Relaxed structures from a DFT study of the ligand transfer F* + AlCl(CH3)2 → CH3* + AlFCl(CH3), which hands CH3 to a top Si atom (originally bonded to 3 O and 1 F) on α-cristobalite SiO2(101) with 4.9 F per nm²

They can include metastable forms and reference structures, such as a clean host or a free molecule. Learned potentials proposed many of the starting structures, and made any amorphous part.

A slab (AlC2ClF8H14O56Si32), relaxed in r2SCAN+rVV10 with the first 40 atoms held:
114
Lattice="12.8567 0 0 -2.0524 12.6918 0 0 0 25" pbc="T T F"
H 7.08 2.814 6
H 3.353 5.987 6
H -0.375 9.16 6
H 8.755 12.333 6
H 1.73 0.184 6.474
H 10.859 3.357 6.474
H 7.132 6.53 6.474
H 3.405 9.703 6.474
O 5.86 1.102 7.332
O 2.133 4.275 7.332
O 11.262 7.448 7.332
O 7.535 10.621 7.332
Si 6.589 2.542 7.355
Si 2.862 5.715 7.355
Si -0.866 8.888 7.355
Si 8.264 12.061 7.355
Si 2.254 0.295 7.843
O 9.267 0.518 7.774
Si 11.383 3.467 7.843
O 5.539 3.691 7.774
Si 7.656 6.64 7.843
O 1.812 6.864 7.774
Si 3.929 9.813 7.843
O 10.941 10.037 7.774
O 0 2.816 7.898
O 9.129 5.989 7.898
O 5.402 9.162 7.898
O 1.675 12.335 7.898
Si 5.232 0.017 8.345
O 2.383 1.84 8.29
Si 1.505 3.19 8.345
O 11.512 5.013 8.29
Si 10.634 6.363 8.345
O 7.785 8.186 8.29
Si 6.907 9.536 8.345
O 4.058 11.358 8.29
O 7.806 2.577 8.414
O 4.078 5.75 8.414
O 0.351 8.923 8.414
O 9.481 12.096 8.414
Si 9.104 1.719 8.846
Si 5.376 4.891 8.847
Si 1.649 8.064 8.841
Si 10.779 11.236 8.846
O 10.407 2.674 8.865
O 6.679 5.847 8.864
O 2.951 9.023 8.868
O -0.773 12.19 8.865
O 5.26 0.639 9.836
O 1.541 3.837 9.824
O 10.657 6.989 9.835
O 6.936 10.169 9.833
O 8.903 1.129 10.333
O 5.171 4.298 10.33
O 1.441 7.475 10.327
O 10.593 10.62 10.324
Si 4.697 0.407 11.327
O 0.198 2.15 11.276
Si 0.974 3.568 11.311
O 9.342 5.314 11.348
Si 10.107 6.738 11.331
O 5.637 8.464 11.316
Si 6.378 9.9 11.322
O 1.912 11.647 11.355
O 3.652 1.553 11.727
O -0.079 4.726 11.707
O 9.081 7.916 11.734
O 5.328 11.06 11.725
Si 9.506 1.296 11.826
Si 5.763 4.446 11.828
Si 2.06 7.6 11.813
Si -1.687 10.832 11.822
O 10.973 0.635 11.913
O 7.237 3.788 11.898
O 3.536 6.964 11.87
O -0.214 10.163 11.937
O -1.514 12.4 12.132
O 9.643 2.851 12.234
O 5.931 6.005 12.233
O 2.201 9.166 12.228
Si 12.491 1.025 12.278
Si 8.741 4.18 12.319
Si 5.041 7.338 12.3
Si 1.309 10.486 12.264
O 5.909 0.424 12.393
O 2.17 3.587 12.386
O 11.327 6.776 12.386
O 7.579 9.942 12.394
O 8.516 0.521 12.836
O 4.772 3.691 12.839
Si -0.232 5.913 12.792
O 1.093 6.823 12.824
Si 8.9 9.113 12.804
O 10.173 10.092 12.837
Si 5.168 12.266 12.787
Si 3.464 2.722 12.865
F 12.576 1.585 13.745
F 8.77 4.724 13.794
F 5.061 7.906 13.767
F 1.418 11.048 13.799
F -0.438 5.304 14.22
F 8.698 8.518 14.237
F 4.942 11.675 14.223
C 3.226 2.009 14.53
H 2.337 1.374 14.562
H 4.093 1.408 14.815
F -0.905 11.774 14.84
Cl -0.078 8.765 15.23
H 3.103 2.796 15.276
Al 0.321 10.832 15.453
H 2.52 11.185 16.665
C 1.484 11.488 16.838
H 1.463 12.577 16.915
H 1.198 11.087 17.814
